Computed values

Formula & Space group & Method & Elastic stiffness constant C33 [GPa] & Elastic stiffness constant C44 [GPa] & Poisson's ratio (Voigt–Reuss–Hill average) & Aggregate compressional wave velocity V_P [km/s] & v_t (polycrystal) [km/s] & Elastic Debye temperature θ_D [K] \\
\hline
Mg2CoSn & P6_3/mmc, no. 194 & DFT (PBEsol) & 110.8 & 48.93 & 0.264 & 5.154 & 2.918 & 369.7 \\